Calculated properties

[DFT-PBEsol] α-lead fluoride: ΔE_f = -2.37 eV per atom [observed: formation enthalpy = -664 kJ/mol (orthorhombic)]